First-principles data

At the HSE level, ordered BeTe0.25Se0.75 (space group Pmn21) shows a magnetic moment of 0.0 μB/atom.